Simulation summary

Compound & Space group & Theory & Result \\
\hline
La4Au3Cu & Pmm2 & PET-OMat-S (machine-learned potential) & softest optical mode frequency at q = 0 (negative if unstable) 19.32 cm-1 \\
Ba2 Fe2 O7 & Fd-3m & PET-OMat-S (machine-learned potential) & softest optical mode frequency at q = 0 (negative if unstable) -284.5 cm-1 \\
Cs1 H5 K1 P1 & Cm & PET-MAD-S 1.6 (machine-learned potential) & softest optical mode frequency at q = 0 (negative if unstable) 46.26 cm-1 \\
Fe1 Mn1 Ni6 & P4/mmm & MEAM (force field) & softest optical mode frequency at q = 0 (negative if unstable) 78.08 cm-1 \\
ordered Sr0.2Ba0.8O & C2/m & MACE-MPA-0 (machine-learned potential) & softest optical mode frequency at q = 0 (negative if unstable) 61.11 cm-1 \\
Cl1 Cs1 S3 & R3m & PBEsol & softest optical mode frequency at q = 0 (negative if unstable) -105.6 cm-1; average high-frequency dielectric constant 3.577; n∞ (orientational average) 1.891 \\
ZrAlNi6 & P4/mmm & MACE-MPA-0 (machine-learned potential) & softest optical mode frequency at q = 0 (negative if unstable) 117.9 cm-1 \\
Au1 Bi1 Se3 Sr1 & P21/m & PET-OMat-S (machine-learned potential) & softest optical mode frequency at q = 0 (negative if unstable) 12.95 cm-1 \\
SrPbTeO6 & P312 & MACE-MPA-0 (machine-learned potential) & softest optical mode frequency at q = 0 (negative if unstable) 82.53 cm-1 \\
Nb4N3 & R-3m & PET-MAD-S 1.6 (machine-learned potential) & softest optical mode frequency at q = 0 (negative if unstable) 81.60 cm-1 \\
Si2 Ti5 Zn1 & I4/mmm & PET-OMAD-S (machine-learned potential) & softest optical mode frequency at q = 0 (negative if unstable) 139.1 cm-1 \\
Ni2 Pd1 Ta1 & P4/mmm & PET-OMat-S (machine-learned potential) & softest optical mode frequency at q = 0 (negative if unstable) 75.25 cm-1 \\
C7H8N4Te & P21 & MACE-MPA-0+D3(BJ) (machine-learned potential) & softest optical mode frequency at q = 0 (negative if unstable) 39.22 cm-1 \\
Ge1 Nb2 O6 & C2/c & MACE-MPA-0 (machine-learned potential) & softest optical mode frequency at q = 0 (negative if unstable) -57.15 cm-1 \\
B2 N1 P1 & I-42d & PBEsol & softest optical mode frequency at q = 0 (negative if unstable) 391.2 cm-1; average high-frequency dielectric constant 7.864; n∞ (orientational average) 2.804; linear birefringence (e-ray index minus o-ray index) -0.007 \\
Ag1 Cl1 O2 Sr2 & R-3m & PBEsol & softest optical mode frequency at q = 0 (negative if unstable) 54.35 cm-1; average high-frequency dielectric constant 3.800; threshold energy for strong absorption (10 per micrometer) 3.244 eV; reflectance R at λ = 589 nm 13.58 %; index of refraction at 589 nm 2.167; extinction coefficient κ (λ = 589 nm) 0.000 \\